At the DD-PBE0 + transition-state theory with r2SCAN prefactors level, interstitial H in amorphous Sn-Zn oxide (Sn:Zn = 1:2) (154-atom sample no. 1) (remark: a learned potential made the glass; the activation energy is too high, to judge by measurements on In-Ga-Zn oxides) shows a log10 of the defect's diffusivity in cm²/s (charge +1, at 100 °C) of -18.3, a log10 of the defect's diffusivity in cm²/s (charge +1, at 200 °C) of -15.2, a log10 of the defect's diffusivity in cm²/s (charge +1, at 300 °C) of -13.1 and a log10 of the defect's diffusivity in cm²/s (charge +1, at 400 °C) of -11.6.
At the DD-PBE0 + transition-state theory with r2SCAN prefactors level, O-vacancy defect in a-In-Ga-Zn-O of metal composition In:Ga:Zn = 3:1:1 (atomic) (sample mean) (remark: a learned potential made the glass; not checked against measurements) shows a log10 of the defect's diffusivity in cm²/s (at 100 °C, Fermi level at the conduction band minimum, with trapping at charge 0) of -20.8.
According to HISS + transition-state theory with r2SCAN prefactors, interstitial hydrogen in amorphous indium gallium zinc oxide (In:Ga:Zn = 2:1:3) (162-atom model no. 7) (remark: a learned potential made the glass; the activation energy is too high, to judge by measurements) has a log10 of the defect's diffusivity in cm²/s (charge +1, at 100 °C) of -17.8, a log10 of the defect's diffusivity in cm²/s (charge +1, at 200 °C) of -14.5, a log10 of the defect's diffusivity in cm²/s (charge +1, at 300 °C) of -12.2 and a log10 of the defect's diffusivity in cm²/s (charge +1, at 400 °C) of -10.7.
At the r2SCAN + transition-state theory level, H at an interstitial site in low-density amorphous InGaZnO4, ρ = 5.53 g cm⁻³ (sample mean) (remark: a learned potential made the glass; the activation energy is too high, to judge by measurements) shows a log10 of the defect's diffusivity in cm²/s (charge +1, at 100 °C) of -18.2, a log10 of the defect's diffusivity in cm²/s (charge +1, at 200 °C) of -14.8 and a log10 of the defect's diffusivity in cm²/s (charge +1, at 300 °C) of -12.5.